Simulation summary

Calculations on the band of the Si-O stretch of OH bonded to Mo and Si (mixed with the bend of OH bonded to Si; motion of the slab's own bonds; 2 modes per cell) at the reacting site after the step Mo(CO)6 → Mo(CO)5* + CO on hydroxylated (101) face of α-cristobalite SiO2 with 4.9 OH nm⁻² present as single silanols (1.6 nm² per periodic cell) with rev-vdW-DF2 (remark: the product may have lower forms) yield a ⟨d⟩ of the stretching bonds of 1.665 Å.